{"compound": "the gas-phase reaction Al(iBu)3 + HF → Al(iBu)2F + isobutane", "method": "transition-state theory on r2SCAN-D4//PBE0-D3(BJ)", "remark": "not checked against measurements; the reactants first form a complex; the barrier from the reactants' complex may be much higher", "log10 of the rate per molecule in s⁻¹ at a co-reactant partial pressure of 100 Pa and 200 °C": 6.9, "log10 of the rate per molecule in s⁻¹ at a co-reactant partial pressure of 100 Pa and 300 °C": 6.3, "log10 of the rate per molecule in s⁻¹ at a co-reactant partial pressure of 100 Pa and 400 °C": 5.8}
{"compound": "Cu_3 on α-cristobalite SiO2(101) with 4.9 Cl/nm²", "system": "lowest-lying isomer found, unreacted with the support", "method": "rev-vdW-DF2", "remark": "the same calculation in r2SCAN+rVV10 missed its lab check", "Eb/n relative to isolated adatoms (positive = attractive) [eV]": 1.31, "energy required to detach a single atom from the cluster onto the bare surface as an isolated adatom [eV]": 1.39, "formation energy per atom with respect to bulk metal [eV]": 2.11, "Eb/n relative to isolated gas-phase atoms (positive = bound) [eV]": 1.49}
{"compound": "amorphous phase of In-Ga-Zn-O with 1:4:1 cation stoichiometry", "system": "O atom (bonded to 1 In and 2 Ga; 2.62 Å from the defect) at interstitial H (charge +1; as a hydroxyl; nearest metals Ga at 2.4 Å, Ga at 2.5 Å, Ga at 2.6 Å, Ga at 2.6 Å and In at 2.7 Å)", "method": "r2SCAN meta-GGA", "remark": "such values missed their lab check; a learned potential made the glass", "¹⁷O NMR quadrupolar coupling parameter C_Q [MHz]": 5.11, "EFG asymmetry parameter η": 0.34}
{"compound": "Si substituting for Al at the Σ3 (111)[1-10] symmetric tilt grain boundary in CsCl-type RuAl", "system": "substituting on the most compressed Al site, one solute atom per 0.62 nm²", "method": "r2SCAN meta-GGA", "remark": "not checked against measurements", "bulk-to-segregation-site energy difference for the solute, substitutional in bulk RuAl as reference (negative = exothermic segregation) [eV]": 0.06}
{"compound": "alpha-Al2O3", "space_group": "R-3c, rhombohedral", "system": "Mg-vacancy pair (Mg_{Al}–V_{Al}), charge -1, spin 1/2, about C1 symmetry, nucleus: O with 3 Al at 1.82 to 1.94 Å and 1 Mg at 1.94 Å, 2.69 Å from the atom with the most spin", "method": "r2SCAN on HSE06 geometries", "remark": "the ground state is unsure; in a test radical the isotropic part was over 25% off the all-electron value", "¹⁷O hyperfine coupling (Axx + Ayy + Azz)/3 [MHz]": -4.04, "A_dip(¹⁷O) (A∥ = A_iso + 2A_dip) [MHz]": -4.16}
{"compound": "fully strained Al0.25Ga0.75N on (0001) GaN", "system": "Al atom (bonded to 4 N at 1.89 to 1.91 Å; 3.4 Å from the defect's centre; 4.2 Å into the Al0.25Ga0.75N from the interface at the Ga face (0001) of GaN) at interstitial H (charge +1; 5.4 Å into the Al0.25Ga0.75N from the interface at the Ga face (0001) of GaN) in a stack", "method": "r2SCAN ΔSCF on HSE06 geometries", "remark": "atoms' shifts narrowly missed their lab check; one small model of the interface; the alloy is an ordered stand-in; the frozen core made Al's shifts 12% off in test molecules", "shift in the aluminum 2p core-electron binding energy from its mean inside the pristine Al0.25Ga0.75N [eV]": 0.39}
{"compound": "free-standing wurtzite (P6_3mc) AlN(0001) slab with 3 cation layers", "system": "bare, faces named by its polarization as cut", "method": "r2SCAN+rVV10", "remark": "this method missed its lab check; the film left that phase as it relaxed, and what it became depends on the search", "deviation of the cation interplanar spacing d_1,2 from its bulk value (planes indexed from the surface with positive polarization charge) [%]": -14.3, "deviation of the cation interplanar spacing d_2,3 from its bulk value (planes indexed from the surface with positive polarization charge) [%]": -14.3}
{"compound": "acetic acid adsorbed on chlorinated monoclinic HfO2(-111), with 2.3 terminal Cl and 6.9 bridging Cl per nm²", "system": "molecularly adsorbed at 0.76 per nm²", "method": "RPA+rSE@PBEsol//r2SCAN+rVV10", "remark": "not checked against measurements", "adsorbate binding energy Eb (more negative = stronger binding) [eV]": -0.71}
{"compound": "interstitial O in non-crystalline Ga-Zn oxide of metal ratio Ga:Zn = 5:1", "system": "charge -1, with O bonded to Ga at 1.89 Å, Ga at 2.30 Å", "method": "r2SCAN meta-GGA", "remark": "a learned potential made the glass; a lower form of another sort isn't counted", "QTAIM charge of that O atom [e]": -0.90}
{"compound": "conversion of adsorbed CH2C(O)CHCC(C)CC and adsorbed oxygen into adsorbed CHC(O)CHCC(C)CC and adsorbed OH on Ru(10-11)", "method": "rev-vdW-DF2", "remark": "not checked against measurements", "surface reaction energy ΔE, each adsorbate in its own cell [eV]": 0.49}
{"compound": "cubic C", "space_group": "Fd-3m, cubic", "system": "substitutional Li impurity (Li_{C}), 1×10^20 uncharged defects per cm³, each with 3 unpaired electrons", "method": "r2SCAN + T-matrix and Boltzmann transport", "remark": "this method missed its lab check; leaves out scattering by the defect's spin or reorientation; rough, as an atom is too loosely held to be harmonic", "mode-averaged phonon-defect scattering rate at ν = 4 THz [ns⁻¹]": 10, "mode-averaged phonon-defect scattering rate at ν = 6 THz [ns⁻¹]": 7.5, "mode-averaged phonon-defect scattering rate at ν = 8 THz [ns⁻¹]": 120, "mode-averaged phonon-defect scattering rate at ν = 12 THz [ns⁻¹]": 48, "mode-averaged phonon-defect scattering rate at ν = 16 THz [ns⁻¹]": 110, "mode-averaged phonon-defect scattering rate at ν = 24 THz [ns⁻¹]": 120}
{"compound": "amorphous Ga-Zn oxide (Ga:Zn = 1:1)", "system": "Ga atom (bonded to 4 O; 3.38 Å from the defect) at an O vacancy (charge +2; the missing O was bonded to 2 Ga and 1 Zn; nearest metals Ga at 1.9 Å, Ga at 2.0 Å, Zn at 2.2 Å, Zn at 3.1 Å and Ga at 3.2 Å)", "method": "r2SCAN meta-GGA", "remark": "such values missed their lab check; a learned potential made the glass; the sign means little, as η is near 1", "⁷¹Ga quadrupolar coupling constant C_Q [MHz]": -14.5, "EFG asymmetry parameter η": 0.92}
{"compound": "W(110) (clean surface)", "system": "reaction [C4H10O3P]H* + Hf(NMe2)4 → [C4H10O3P]Hf(NMe2)3* + HNMe2 (Hf(NMe2)4 = tetrakis(dimethylamido)hafnium) at a full inhibitor layer of butylphosphonic acid (bound by BuPO3H2 → PC4H10O3* + ½ H2; 5.4 per nm²), less one molecule per cell,, 10 Pa gas pressure, 1.48 nm² cell", "method": "transition-state theory on rev-vdW-DF2//r2SCAN+rVV10", "remark": "not checked against measurements; the reference layer relaxed to a lower form; with estimated vibrations", "Arrhenius parameter Ea for the rate constant from the adsorbed state at 250 °C [eV]": 1.50, "log10 of the surface reaction rate constant relative to the adsorbed state, k in s⁻¹, T = 250 °C": -5.9, "log10 γ (γ = reaction probability per collision) at 250 °C": -20.2}
{"compound": "gas-phase dissociation PH2(OSiMe3)⁺ → PH2 + OSiMe3⁺ (rearranged)", "method": "ωB97M-V//ωB97X-D3(BJ)", "remark": "not checked against measurements", "ΔE_diss(0 K) [eV]": 1.58}
{"compound": "rutile TiO2 with 3 Sc substituting for Ti and 1 Sc interstitial per 16 formula units", "system": "lowest-energy ordering found, stress-free lattice, symmetry P1, ideal rutile axes chosen so that a ≤ b, single domain, mechanically clamped response at 0 K", "method": "GGA-PBEsol", "remark": "the same calculation in r2SCAN+rVV10 missed its lab check; the rutile cell can't hold a distortion that may lower it; undoped rutile TiO2 comes out much too soft", "mean static relative permittivity": 53.6, "static κ along the a axis": 50.3, "εb(0)": 49.7, "c-axis static dielectric constant": 60.8}
{"compound": "gas-phase dissociation TaO(OMe)3 → Ta(OMe)3 + O", "method": "ωB97M-V//ωB97X-D3(BJ)", "remark": "not checked against measurements", "D_0 [eV]": 7.76}